{"compound": "single gas-phase pair of neutral Ag and Pb atoms", "system": "lowest potential curve found, separated-atom asymptote set to zero", "method": "scalar-relativistic CCSD(T)", "remark": "not checked against measurements; lacks spin-orbit coupling, which matters here", "E_int at R = 2 Å [eV]": 2.530, "E_int at R = 2.2 Å [eV]": -0.189, "E_int at R = 2.4 Å [eV]": -1.257}
{"compound": "single gas-phase pair of neutral He and Os atoms", "system": "lowest potential curve found, separated-atom asymptote set to zero", "method": "scalar-relativistic MP2", "remark": "not checked against measurements; lacks spin-orbit coupling, which matters here", "E_int at R = 2 Å [eV]": 0.789, "E_int at R = 2.2 Å [eV]": 0.505, "E_int at R = 2.4 Å [eV]": 0.314, "E_int at R = 2.6 Å [eV]": 0.186, "E_int at R = 2.8 Å [eV]": 0.105, "E_int at R = 3 Å [eV]": 0.055}
{"compound": "single gas-phase pair of neutral Rb and W atoms", "system": "lowest potential curve found, separated-atom asymptote set to zero", "method": "scalar-relativistic Hartree-Fock", "remark": "not checked against measurements; lacks spin-orbit coupling, which matters here", "E_int at R = 1.1 Å [eV]": 154.0, "E_int at R = 1.2 Å [eV]": 102.8, "E_int at R = 1.3 Å [eV]": 69.75, "E_int at R = 1.4 Å [eV]": 48.22, "E_int at R = 1.5 Å [eV]": 33.54, "E_int at R = 1.6 Å [eV]": 23.41}
{"compound": "an isolated pair of neutral Y and Bi atoms", "system": "lowest electronic state found, relative to the separate atoms", "method": "scalar-relativistic ωB97M-V", "remark": "not checked against measurements", "E_int at R = 0.8 Å [eV]": 749.0, "E_int at R = 0.9 Å [eV]": 465.2, "E_int at R = 1 Å [eV]": 298.8}
{"compound": "single gas-phase pair of neutral Ir and Pt atoms", "system": "lowest potential curve found, separated-atom asymptote set to zero", "method": "scalar-relativistic r2SCAN", "remark": "not checked against measurements", "E_int at R = 0.45 Å [eV]": 7868.7, "E_int at R = 0.5 Å [eV]": 5479.9, "E_int at R = 0.6 Å [eV]": 2804.7, "E_int at R = 0.7 Å [eV]": 1549.7, "E_int at R = 0.8 Å [eV]": 891.5, "E_int at R = 0.9 Å [eV]": 526.5}
{"compound": "single gas-phase pair of neutral Y and Pd atoms", "system": "lowest potential curve found, separated-atom asymptote set to zero", "method": "scalar-relativistic r2SCAN", "remark": "not checked against measurements", "E_int at R = 1.3 Å [eV]": 43.53, "E_int at R = 1.4 Å [eV]": 25.97, "E_int at R = 1.5 Å [eV]": 14.69, "E_int at R = 1.6 Å [eV]": 7.518, "E_int at R = 1.8 Å [eV]": 0.172, "E_int at R = 2 Å [eV]": -2.581}
{"compound": "single gas-phase pair of neutral Zn and Sb atoms", "system": "lowest potential curve found, separated-atom asymptote set to zero", "method": "scalar-relativistic LDA", "remark": "not checked against measurements", "E_int at R = 0.3 Å [eV]": 9348.1, "E_int at R = 0.35 Å [eV]": 6271.1, "E_int at R = 0.4 Å [eV]": 4407.4, "E_int at R = 0.45 Å [eV]": 3138.9, "E_int at R = 0.5 Å [eV]": 2232.1, "E_int at R = 0.6 Å [eV]": 1208.9}
{"compound": "an isolated pair of neutral Cl and Ge atoms", "system": "lowest electronic state found, relative to the separate atoms", "method": "scalar-relativistic PBE0", "remark": "not checked against measurements", "E_int at R = 0.2 Å [eV]": 10194.2, "E_int at R = 0.25 Å [eV]": 6286.8, "E_int at R = 0.3 Å [eV]": 4055.8, "E_int at R = 0.35 Å [eV]": 2748.4, "E_int at R = 0.4 Å [eV]": 1949.1, "E_int at R = 0.45 Å [eV]": 1434.1}
{"compound": "an isolated pair of neutral Rh and Te atoms", "system": "lowest electronic state found, relative to the separate atoms", "method": "scalar-relativistic CCSD(T)", "remark": "not checked against measurements", "E_int at R = 1.6 Å [eV]": 15.66, "E_int at R = 1.8 Å [eV]": 3.876, "E_int at R = 2 Å [eV]": -0.675, "E_int at R = 2.2 Å [eV]": -2.491}
{"compound": "single gas-phase pair of neutral O and Sb atoms", "system": "lowest potential curve found, separated-atom asymptote set to zero", "method": "scalar-relativistic PBE0", "remark": "not checked against measurements", "E_int at R = 0.5 Å [eV]": 833.6, "E_int at R = 0.6 Å [eV]": 468.5, "E_int at R = 0.7 Å [eV]": 276.4, "E_int at R = 0.8 Å [eV]": 170.6, "E_int at R = 0.9 Å [eV]": 108.1, "E_int at R = 1 Å [eV]": 67.71}
{"compound": "single gas-phase pair of neutral Be and Sn atoms", "system": "lowest potential curve found, separated-atom asymptote set to zero", "method": "scalar-relativistic LDA", "remark": "not checked against measurements", "E_int at R = 0.4 Å [eV]": 808.3, "E_int at R = 0.45 Å [eV]": 597.2, "E_int at R = 0.5 Å [eV]": 454.2, "E_int at R = 0.6 Å [eV]": 271.1, "E_int at R = 0.7 Å [eV]": 162.6, "E_int at R = 0.8 Å [eV]": 99.72}
{"compound": "an isolated pair of neutral Pd and Pb atoms", "system": "lowest electronic state found, relative to the separate atoms", "method": "scalar-relativistic Hartree-Fock", "remark": "not checked against measurements; lacks spin-orbit coupling, which matters here", "E_int at R = 2 Å [eV]": 3.427, "E_int at R = 2.2 Å [eV]": 0.846, "E_int at R = 2.4 Å [eV]": -0.108}
{"compound": "an isolated pair of neutral H and Ba atoms", "system": "lowest electronic state found, relative to the separate atoms", "method": "scalar-relativistic LDA", "remark": "not checked against measurements", "E_int at R = 0.25 Å [eV]": 743.3, "E_int at R = 0.3 Å [eV]": 500.5, "E_int at R = 0.35 Å [eV]": 350.8, "E_int at R = 0.4 Å [eV]": 255.7, "E_int at R = 0.45 Å [eV]": 192.3, "E_int at R = 0.5 Å [eV]": 148.2}
{"compound": "single gas-phase pair of neutral Ni and As atoms", "system": "lowest potential curve found, separated-atom asymptote set to zero", "method": "scalar-relativistic LDA", "remark": "not checked against measurements", "E_int at R = 1.2 Å [eV]": 31.80, "E_int at R = 1.3 Å [eV]": 17.87, "E_int at R = 1.4 Å [eV]": 9.038, "E_int at R = 1.5 Å [eV]": 3.521, "E_int at R = 1.6 Å [eV]": 0.111, "E_int at R = 1.8 Å [eV]": -3.088}
{"compound": "an isolated pair of neutral Pd and W atoms", "system": "lowest electronic state found, relative to the separate atoms", "method": "scalar-relativistic r2SCAN", "remark": "not checked against measurements", "E_int at R = 0.9 Å [eV]": 392.8, "E_int at R = 1 Å [eV]": 236.1}
{"compound": "an isolated pair of neutral Ni and Mo atoms", "system": "lowest electronic state found, relative to the separate atoms", "method": "scalar-relativistic PBE0", "remark": "not checked against measurements", "E_int at R = 1.2 Å [eV]": 39.21, "E_int at R = 1.3 Å [eV]": 23.42, "E_int at R = 1.4 Å [eV]": 13.76, "E_int at R = 1.5 Å [eV]": 7.867, "E_int at R = 1.6 Å [eV]": 4.283, "E_int at R = 1.8 Å [eV]": 0.849}
{"compound": "single gas-phase pair of neutral Li and W atoms", "system": "lowest potential curve found, separated-atom asymptote set to zero", "method": "scalar-relativistic r2SCAN", "remark": "not checked against measurements", "E_int at R = 0.125 Å [eV]": 9301.0, "E_int at R = 0.15 Å [eV]": 6633.3, "E_int at R = 0.2 Å [eV]": 3664.8, "E_int at R = 0.25 Å [eV]": 2220.7, "E_int at R = 0.3 Å [eV]": 1448.0, "E_int at R = 0.35 Å [eV]": 990.5}
{"compound": "an isolated pair of neutral Cr and Pd atoms", "system": "lowest electronic state found, relative to the separate atoms", "method": "scalar-relativistic ωB97M-V", "remark": "not checked against measurements", "E_int at R = 0.6 Å [eV]": 1001.4, "E_int at R = 0.7 Å [eV]": 549.5, "E_int at R = 0.8 Å [eV]": 314.9, "E_int at R = 0.9 Å [eV]": 188.1, "E_int at R = 1 Å [eV]": 115.6, "E_int at R = 1.1 Å [eV]": 71.72}
{"compound": "single gas-phase pair of neutral S and Cs atoms", "system": "lowest potential curve found, separated-atom asymptote set to zero", "method": "scalar-relativistic r2SCAN", "remark": "not checked against measurements", "E_int at R = 0.25 Å [eV]": 9117.3, "E_int at R = 0.3 Å [eV]": 6063.4, "E_int at R = 0.35 Å [eV]": 4094.4, "E_int at R = 0.4 Å [eV]": 2870.8, "E_int at R = 0.45 Å [eV]": 2088.1, "E_int at R = 0.5 Å [eV]": 1568.0}
{"compound": "an isolated pair of neutral Ni and Re atoms", "system": "lowest electronic state found, relative to the separate atoms", "method": "scalar-relativistic r2SCAN", "remark": "not checked against measurements", "E_int at R = 0.8 Å [eV]": 404.4, "E_int at R = 0.9 Å [eV]": 234.0}
{"compound": "an isolated pair of neutral Mg and Cd atoms", "system": "lowest electronic state found, relative to the separate atoms", "method": "scalar-relativistic Hartree-Fock", "remark": "not checked against measurements", "E_int at R = 3 Å [eV]": 0.373}
{"compound": "an isolated pair of neutral Cr and Ta atoms", "system": "lowest electronic state found, relative to the separate atoms", "method": "scalar-relativistic ωB97M-V", "remark": "not checked against measurements; lacks spin-orbit coupling, which matters here", "E_int at R = 1 Å [eV]": 120.2, "E_int at R = 1.1 Å [eV]": 69.96, "E_int at R = 1.2 Å [eV]": 40.04, "E_int at R = 1.3 Å [eV]": 22.16, "E_int at R = 1.4 Å [eV]": 11.75, "E_int at R = 1.5 Å [eV]": 6.043}
{"compound": "single gas-phase pair of neutral Sc and In atoms", "system": "lowest potential curve found, separated-atom asymptote set to zero", "method": "scalar-relativistic LDA", "remark": "not checked against measurements", "E_int at R = 1.3 Å [eV]": 44.97, "E_int at R = 1.4 Å [eV]": 30.27, "E_int at R = 1.5 Å [eV]": 20.14, "E_int at R = 1.6 Å [eV]": 13.30, "E_int at R = 1.8 Å [eV]": 5.384, "E_int at R = 2 Å [eV]": 1.579}
{"compound": "single gas-phase pair of neutral Fe and In atoms", "system": "lowest potential curve found, separated-atom asymptote set to zero", "method": "scalar-relativistic LDA", "remark": "not checked against measurements", "E_int at R = 1.3 Å [eV]": 38.74, "E_int at R = 1.4 Å [eV]": 24.53, "E_int at R = 1.5 Å [eV]": 15.31, "E_int at R = 1.6 Å [eV]": 9.032, "E_int at R = 1.8 Å [eV]": 2.167, "E_int at R = 2 Å [eV]": -0.713}
{"compound": "single gas-phase pair of neutral He and Mo atoms", "system": "lowest potential curve found, separated-atom asymptote set to zero", "method": "scalar-relativistic Hartree-Fock", "remark": "not checked against measurements", "E_int at R = 0.3 Å [eV]": 766.8, "E_int at R = 0.35 Å [eV]": 548.2, "E_int at R = 0.4 Å [eV]": 397.0, "E_int at R = 0.45 Å [eV]": 290.6, "E_int at R = 0.5 Å [eV]": 215.7, "E_int at R = 0.6 Å [eV]": 124.3}
{"compound": "single gas-phase pair of neutral Ni and Tc atoms", "system": "lowest potential curve found, separated-atom asymptote set to zero", "method": "scalar-relativistic MP2", "remark": "not checked against measurements; less sure, as one determinant describes the pair poorly", "E_int at R = 0.8 Å [eV]": 308.3, "E_int at R = 0.9 Å [eV]": 181.0, "E_int at R = 1 Å [eV]": 108.1, "E_int at R = 1.1 Å [eV]": 64.05, "E_int at R = 1.2 Å [eV]": 37.00, "E_int at R = 1.8 Å [eV]": -1.672}
{"compound": "single gas-phase pair of neutral Ga and Pd atoms", "system": "lowest potential curve found, separated-atom asymptote set to zero", "method": "scalar-relativistic ωB97M-V", "remark": "not checked against measurements", "E_int at R = 0.7 Å [eV]": 644.6, "E_int at R = 0.8 Å [eV]": 392.1, "E_int at R = 0.9 Å [eV]": 246.1, "E_int at R = 1 Å [eV]": 156.4, "E_int at R = 1.1 Å [eV]": 99.11, "E_int at R = 1.2 Å [eV]": 61.29}
{"compound": "an isolated pair of neutral Ca and Zn atoms", "system": "lowest electronic state found, relative to the separate atoms", "method": "scalar-relativistic r2SCAN", "remark": "not checked against measurements", "E_int at R = 1.1 Å [eV]": 57.12, "E_int at R = 1.2 Å [eV]": 38.08, "E_int at R = 1.3 Å [eV]": 25.80, "E_int at R = 1.4 Å [eV]": 17.88, "E_int at R = 1.5 Å [eV]": 12.72, "E_int at R = 1.6 Å [eV]": 9.277}
{"compound": "single gas-phase pair of neutral K and Ga atoms", "system": "lowest potential curve found, separated-atom asymptote set to zero", "method": "scalar-relativistic MP2", "remark": "not checked against measurements", "E_int at R = 0.2 Å [eV]": 10953.8, "E_int at R = 0.25 Å [eV]": 6701.8, "E_int at R = 0.3 Å [eV]": 4321.0, "E_int at R = 0.35 Å [eV]": 2936.5, "E_int at R = 0.4 Å [eV]": 2092.3, "E_int at R = 0.45 Å [eV]": 1540.6}
{"compound": "an isolated pair of neutral Ti and La atoms", "system": "lowest electronic state found, relative to the separate atoms", "method": "scalar-relativistic CCSD(T)", "remark": "not checked against measurements; less sure, as one determinant describes the pair poorly", "E_int at R = 1.8 Å [eV]": 3.434, "E_int at R = 2 Å [eV]": 0.081, "E_int at R = 2.2 Å [eV]": -1.002}
{"compound": "single gas-phase pair of neutral Cd and Sn atoms", "system": "lowest potential curve found, separated-atom asymptote set to zero", "method": "scalar-relativistic MP2", "remark": "not checked against measurements", "E_int at R = 1.5 Å [eV]": 31.28, "E_int at R = 1.6 Å [eV]": 20.26, "E_int at R = 1.8 Å [eV]": 8.424, "E_int at R = 2 Å [eV]": 3.309, "E_int at R = 2.2 Å [eV]": 1.059, "E_int at R = 2.4 Å [eV]": 0.100}
{"compound": "single gas-phase pair of neutral Ga and Cs atoms", "system": "lowest potential curve found, separated-atom asymptote set to zero", "method": "scalar-relativistic PBE0", "remark": "not checked against measurements", "E_int at R = 2.2 Å [eV]": 2.243, "E_int at R = 2.4 Å [eV]": 0.808, "E_int at R = 2.6 Å [eV]": 0.052, "E_int at R = 2.8 Å [eV]": -0.315}